[B3LYP-D4/C-PCM] first intermediate formed when HF2⁻ cleaves the Si-N bond of Si(NH2)2(OH)-NHSiH3 (a silicon nitride model cluster) in water, 2 further explicit waters, etchant at 1 mol/L, associative path; at this point: adduct: Si-N bond distance (bond to the leaving group) = 1.739 Å, Si–F bond distance (new bond) = 1.721 Å, angle of the new bond relative to the bond to the leaving group = 90 °
[B3LYP-D4/C-PCM] first saddle point for aqueous H3PO4/H3O⁺ cleavage of the Si-N bond of Si(NH2)(OH)2-NH2, a cluster model of SiN_x, with H3PO4 as the etchant, 3 further explicit waters, etchant at 1 mol/L, its parts already together, associative path; at this point: Si-O forms: Si-N bond distance (bond to the leaving group) = 1.822 Å, magnitude of the imaginary frequency ν‡ = 60 1/cm, bond-forming Si–O distance = 2.630 Å, ∠(forming bond, bond to LG) = 72 °
[B3LYP-D4/C-PCM] second intermediate in the aqueous cleavage of the Si-N bond of SiF2-NH in the ring SiF2NH(SiH2NH)3 (a cluster model of silicon nitride) by H3PO4, 3 further explicit waters, etchant at 1 mol/L, associative path; at this point: adduct: Si-N bond distance (bond to the leaving group) = 1.858 Å, Si–O bond distance (new bond) = 1.767 Å, angle of the new bond relative to the bond to the leaving group = 90 °
[B3LYP-D4/C-PCM] second intermediate in the aqueous cleavage of the Si-N bond of Si(SiH3)2(NH2)-NHSiH3 (a cluster model of silicon-rich nitride) by OH⁻, 3 further explicit waters, etchant at 1 mol/L, associative path; at this point: adduct: Si-N bond distance (bond to the leaving group) = 1.749 Å, Si–O bond distance (new bond) = 1.664 Å, angle of the new bond relative to the bond to the leaving group = 122 °
[B3LYP-D4/C-PCM] third intermediate in the aqueous cleavage of the Si-N bond of Si(OSiH3)2(NH2)-NHSiH3 (a cluster model of silicon oxynitride) by H2F3⁻, 3 further explicit waters, etchant at 1 mol/L, associative path; at this point: adduct: Si-N bond distance (bond to the leaving group) = 1.975 Å
[B3LYP-D4/C-PCM] the second intermediate in the aqueous cleavage of the Si-N bond of SiF3-N(SiH3)2 (a cluster model of silicon nitride) by F⁻, 1 further explicit water, etchant at 1 mol/L, associative path; at this point: adduct: Si-N bond distance (bond to the leaving group) = 1.788 Å, Si–O bond distance (new bond) = 2.126 Å, angle of the new bond relative to the bond to the leaving group = 180 °
[B3LYP-D4/C-PCM] the first transition state in the aqueous cleavage of the Si-N bond of SiF3-N(SiH3)2 (a cluster model of silicon nitride) by HF, 2 further explicit waters, etchant at 1 mol/L, associative path; at this point: Si-F forms and H transfer: Si-N bond distance (bond to the leaving group) = 1.687 Å, magnitude of the imaginary frequency ν‡ = 184 1/cm, bond-forming Si–F distance = 2.354 Å, ∠(forming bond, bond to LG) = 83 °
[ωB97X-D3(BJ)] the gas-phase reaction Si(CH3)3(NHSi(CH3)3) + Si(NH2)(OSiH3)3 → Si(CH3)3(NH2) + Si(CH3)3(NHSi(OSiH3)3), second reactant: a molecular model of an amino group on oxide; surface modeled: silicon oxynitride: Si–N bond distance (reacting bond, first reactant) = 1.73 Å, Mayer bond order in reactant 1 of the Si–N bond involved in the reaction = 1.08, q(Si) at the reaction center of reactant 1 (Hirshfeld) = 0.42 e, length of the silicon–nitrogen bond that reacts in the second reactant = 1.70 Å, Mayer bond order of the reacting Si-N bond in the second reactant = 1.31, q(Si) (Hirshfeld, reacting atom of reactant 2) = 0.58 e
[B3LYP-D4/C-PCM] second intermediate in the aqueous cleavage of the Si-N bond of Si(NHSiH3)2(NH2)-NHSiH3 (a cluster model of silicon nitride) by HO2⁻ (keeping its O-O bond), 3 further explicit waters, etchant at 1 mol/L, associative path; at this point: adduct: Si-N bond distance (bond to the leaving group) = 2.172 Å, Si–O bond distance (new bond) = 1.708 Å, angle of the new bond relative to the bond to the leaving group = 85 °
[B3LYP-D4/C-PCM] aqueous-phase TS2 for Si-N bond dissociation of the silicon nitride cluster Si(OH)3-NHSi(NH2)3 by F⁻, 3 further explicit waters, etchant at 1 mol/L, associative path; at this point: 2 H transfers: Si-N bond distance (bond to the leaving group) = 1.904 Å, magnitude of the imaginary frequency ν‡ = 1016 1/cm
[B3LYP-D4/C-PCM] fourth intermediate in the aqueous cleavage of the Si-N bond of SiF3-N(CH3)SiH3 (a cluster model of SiCN) by water (helped by H3PO4), 3 further explicit waters, etchant at 1 mol/L, associative path; at this point: adduct: Si-N bond distance (bond to the leaving group) = 1.971 Å, Si–O bond distance (new bond) = 1.650 Å, angle of the new bond relative to the bond to the leaving group = 87 °
[B3LYP-D4/C-PCM] first transition state in water for Si-N bond scission in the SiN cluster model Si(OH)2F-NHSiH3 by HF in combination with HCl, 3 further explicit waters, etchant at 1 mol/L, its parts already together, associative path; at this point: Si-F forms: Si-N bond distance (bond to the leaving group) = 1.817 Å, magnitude of the imaginary frequency ν‡ = 172 1/cm, bond-forming Si–F distance = 2.367 Å, ∠(forming bond, bond to LG) = 77 °